Calculated properties

formula  system  theory  remark  result
first transition state, in aqueous solution, for Si-C bond cleavage in the low-k SiOCH model cluster Si(OH)$_{2}$F-CH$_{3}$ by NH$_{2}$O⁻  3 further explicit waters, etchant at 1 mol/L, associative path; at this point: Si-O forms  ωB97M-V/SMD//B3LYP-D4  -  Si-C Wiberg bond order (bond to the leaving group) 0.78; charge of the central Si in Knizia's intrinsic atomic orbital scheme 1.86 e; IAO charge on the leaving C -0.95 e; Wiberg bond order of the Si–O bond being formed 0.12
the second transition state in the aqueous oxidation of the Si-C bond of Si(OH)F2-CH3 (a cluster model of a low-k organosilicate) by H2SO5  3 further explicit waters, etchant at 1 mol/L, its parts already together, multistep oxidation; at this point: C-O forms, Si-C breaks, O-O breaks and 2 H transfers  ωB97M-V/SMD//B3LYP-D4  probably too high, as this functional overestimates saddles with a long O-O bond  Si-C Wiberg bond order (bond to the leaving group) 0.50; charge of the central Si in Knizia's intrinsic atomic orbital scheme 1.97 e; IAO charge on the leaving C -0.74 e
the second transition state in the aqueous cleavage of the Si-C bond of SiF3-CH2SiH3 (a cluster model of SiC or SiCO) by water (helped by ethylenediamine)  3 further explicit waters, etchant at 1 mol/L, associative path; at this point: Si-O forms and H transfer  ωB97M-V/SMD//B3LYP-D4  -  Si-C Wiberg bond order (bond to the leaving group) 0.69; charge of the central Si in Knizia's intrinsic atomic orbital scheme 1.84 e; IAO charge on the leaving C -1.09 e; Wiberg bond order of the Si–O bond being formed 0.34
the second transition state in the aqueous cleavage of the Si-C bond of SiH-CH2 at a corner of the cage Si4(CH2)6, whose other corners bear H (a cluster model of SiC) by water  3 further explicit waters, in pure water, associative path; at this point: Si-C breaks and H transfer  ωB97M-V/SMD//B3LYP-D4  -  Si-C Wiberg bond order (bond to the leaving group) 0.28; charge of the central Si in Knizia's intrinsic atomic orbital scheme 1.32 e; IAO charge on the leaving C -1.16 e
the third intermediate in the aqueous cleavage of the Si-C bond of Si(OH)F2-CH3 (a cluster model of a low-k organosilicate) by F⁻ with NH4⁺  3 further explicit waters, etchant at 1 mol/L, its parts already together, associative path; at this point: adduct  ωB97M-V/SMD//B3LYP-D4  -  Si-C Wiberg bond order (bond to the leaving group) 0.75; charge of the central Si in Knizia's intrinsic atomic orbital scheme 1.85 e; IAO charge on the leaving C -0.91 e